Computed values

We ran WC on substitutional silver on the titanium site in B11 AuTi (1/16 substitution) and found that its electronic density of states near the Fermi level (within about 0.4 eV) is 0.738 states/eV per atom.